Computed values

- SiC [R-3m], temperature: 300: r²SCAN κ_L along the highest-κ direction at 300 K (r2SCAN, BTE) 48.24 W/m·K, direction-averaged phonon thermal conductivity of the isotopically pure crystal at 300 K from the Boltzmann transport equation with r2SCAN 30.95 W/m·K, four-phonon scattering rate of heat-carrying phonons normalized to their total rate at 300 K (Boltzmann equation, r2SCAN functional) 34.2 %, phonon mean free path at 50% cumulative lattice thermal conductivity at 300 K (BTE, r2SCAN) 51.3 nm, phononic thermal conductivity κ_ph parallel to the crystallographic a axis at 300 K from the BTE at the r2SCAN level 21.93 W/m·K, BTE-calculated b-direction phonon thermal conductivity κ_ph at 300 K in r2SCAN 21.93 W/m·K [expt.: SiC (α, P63mc): thermal conductivity 490 W/(m K) (in the basal plane)]
- LaTaO4 [P21/c, #14], temperature: 300: r²SCAN κ_L along the highest-κ direction at 300 K (r2SCAN, BTE) 2.87 W/m·K, direction-averaged phonon thermal conductivity of the isotopically pure crystal at 300 K from the Boltzmann transport equation with r2SCAN 2.13 W/m·K, four-phonon scattering rate of heat-carrying phonons normalized to their total rate at 300 K (Boltzmann equation, r2SCAN functional) 10.1 %, phonon mean free path at 50% cumulative lattice thermal conductivity at 300 K (BTE, r2SCAN) 8.6 nm, phononic thermal conductivity κ_ph parallel to the crystallographic a axis at 300 K from the BTE at the r2SCAN level 1.67 W/m·K, BTE-calculated b-direction phonon thermal conductivity κ_ph at 300 K in r2SCAN 1.86 W/m·K
- Ga2Se3 [C2/m, #12], temperature: 300: r2SCAN+rVV10 κ_L along the highest-κ direction at 300 K (r2SCAN, BTE) 3.72 W/m·K, direction-averaged phonon thermal conductivity of the isotopically pure crystal at 300 K from the Boltzmann transport equation with r2SCAN 2.62 W/m·K, four-phonon scattering rate of heat-carrying phonons normalized to their total rate at 300 K (Boltzmann equation, r2SCAN functional) 10.5 %, phonon mean free path at 50% cumulative lattice thermal conductivity at 300 K (BTE, r2SCAN) 38.3 nm, phononic thermal conductivity κ_ph parallel to the crystallographic a axis at 300 K from the BTE at the r2SCAN level 3.71 W/m·K, BTE-calculated b-direction phonon thermal conductivity κ_ph at 300 K in r2SCAN 3.31 W/m·K [expt.: Ga2Se3 (defect zinc blende, F-43m): thermal conductivity 0.51 W/(m K) (lattice part)]
- NaGaTe2 [I4/mcm, #140], temperature: 300: r2SCAN+rVV10 κ_L along the highest-κ direction at 300 K (r2SCAN, BTE) 2.09 W/m·K, direction-averaged phonon thermal conductivity of the isotopically pure crystal at 300 K from the Boltzmann transport equation with r2SCAN 1.09 W/m·K, four-phonon scattering rate of heat-carrying phonons normalized to their total rate at 300 K (Boltzmann equation, r2SCAN functional) 27.9 %, phonon mean free path at 50% cumulative lattice thermal conductivity at 300 K (BTE, r2SCAN) 6.5 nm, phononic thermal conductivity κ_ph parallel to the crystallographic a axis at 300 K from the BTE at the r2SCAN level 0.56 W/m·K, BTE-calculated b-direction phonon thermal conductivity κ_ph at 300 K in r2SCAN 0.56 W/m·K
- Nd2BeO4 [P21/c], temperature: 300: r²SCAN κ_L along the highest-κ direction at 300 K (r2SCAN, BTE) 4.22 W/m·K, direction-averaged phonon thermal conductivity of the isotopically pure crystal at 300 K from the Boltzmann transport equation with r2SCAN 3.58 W/m·K, four-phonon scattering rate of heat-carrying phonons normalized to their total rate at 300 K (Boltzmann equation, r2SCAN functional) 5.3 %, phonon mean free path at 50% cumulative lattice thermal conductivity at 300 K (BTE, r2SCAN) 36.2 nm, phononic thermal conductivity κ_ph parallel to the crystallographic a axis at 300 K from the BTE at the r2SCAN level 3.11 W/m·K, BTE-calculated b-direction phonon thermal conductivity κ_ph at 300 K in r2SCAN 4.22 W/m·K
- ordered Mg0.5Cd0.5Cl2 [P2/m, #10], temperature: 300: r2SCAN+rVV10 κ_L along the highest-κ direction at 300 K (r2SCAN, BTE) 4.43 W/m·K, direction-averaged phonon thermal conductivity of the isotopically pure crystal at 300 K from the Boltzmann transport equation with r2SCAN 2.91 W/m·K, four-phonon scattering rate of heat-carrying phonons normalized to their total rate at 300 K (Boltzmann equation, r2SCAN functional) 10.0 %, phonon mean free path at 50% cumulative lattice thermal conductivity at 300 K (BTE, r2SCAN) 22.6 nm, phononic thermal conductivity κ_ph parallel to the crystallographic a axis at 300 K from the BTE at the r2SCAN level 3.28 W/m·K, BTE-calculated b-direction phonon thermal conductivity κ_ph at 300 K in r2SCAN 4.43 W/m·K
- B-V2O5 [C2/c], temperature: 300: r2SCAN+rVV10 κ_L along the highest-κ direction at 300 K (r2SCAN, BTE) 10.23 W/m·K, direction-averaged phonon thermal conductivity of the isotopically pure crystal at 300 K from the Boltzmann transport equation with r2SCAN 7.83 W/m·K, four-phonon scattering rate of heat-carrying phonons normalized to their total rate at 300 K (Boltzmann equation, r2SCAN functional) 5.0 %, phonon mean free path at 50% cumulative lattice thermal conductivity at 300 K (BTE, r2SCAN) 19.3 nm, phononic thermal conductivity κ_ph parallel to the crystallographic a axis at 300 K from the BTE at the r2SCAN level 9.83 W/m·K, BTE-calculated b-direction phonon thermal conductivity κ_ph at 300 K in r2SCAN 7.39 W/m·K [expt.: V2O5 (Pmmn): thermal conductivity 4.4 W/(m K) (298 K)]
- Ga4Al2O9 [P-3c1, #165]: r²SCAN κ_L along the highest-κ direction at 300 K (r2SCAN, BTE) 14.45 W/m·K
- BeGeP2 [I-42d], temperature: 300: r²SCAN κ_L along the highest-κ direction at 300 K (r2SCAN, BTE) 69.74 W/m·K, direction-averaged phonon thermal conductivity of the isotopically pure crystal at 300 K from the Boltzmann transport equation with r2SCAN 80.65 W/m·K, four-phonon scattering rate of heat-carrying phonons normalized to their total rate at 300 K (Boltzmann equation, r2SCAN functional) 5.5 %, phonon mean free path at 50% cumulative lattice thermal conductivity at 300 K (BTE, r2SCAN) 517.1 nm, phononic thermal conductivity κ_ph parallel to the crystallographic a axis at 300 K from the BTE at the r2SCAN level 66.39 W/m·K, BTE-calculated b-direction phonon thermal conductivity κ_ph at 300 K in r2SCAN 66.39 W/m·K
- Rb4KTlCd2Ga2Se8 [P21, #4], temperature: 300: r²SCAN κ_L along the highest-κ direction at 300 K (r2SCAN, BTE) 0.36 W/m·K, direction-averaged phonon thermal conductivity of the isotopically pure crystal at 300 K from the Boltzmann transport equation with r2SCAN 0.27 W/m·K, four-phonon scattering rate of heat-carrying phonons normalized to their total rate at 300 K (Boltzmann equation, r2SCAN functional) 17.0 %, phonon mean free path at 50% cumulative lattice thermal conductivity at 300 K (BTE, r2SCAN) 10.4 nm, phononic thermal conductivity κ_ph parallel to the crystallographic a axis at 300 K from the BTE at the r2SCAN level 0.22 W/m·K, BTE-calculated b-direction phonon thermal conductivity κ_ph at 300 K in r2SCAN 0.36 W/m·K
- ScSbO4 [Pnc2, #30]: r²SCAN κ_L along the highest-κ direction at 300 K (r2SCAN, BTE) 19.22 W/m·K, r2SCAN-calculated κ_ph/CLTE at T = 300 K 4.25 MW/m
- Li6LaAs3 [R-3m, #166], temperature: 300: r²SCAN κ_L along the highest-κ direction at 300 K (r2SCAN, BTE) 2.27 W/m·K, direction-averaged phonon thermal conductivity of the isotopically pure crystal at 300 K from the Boltzmann transport equation with r2SCAN 2.14 W/m·K, four-phonon scattering rate of heat-carrying phonons normalized to their total rate at 300 K (Boltzmann equation, r2SCAN functional) 20.0 %, phonon mean free path at 50% cumulative lattice thermal conductivity at 300 K (BTE, r2SCAN) 14.5 nm, phononic thermal conductivity κ_ph parallel to the crystallographic a axis at 300 K from the BTE at the r2SCAN level 2.27 W/m·K, BTE-calculated b-direction phonon thermal conductivity κ_ph at 300 K in r2SCAN 2.27 W/m·K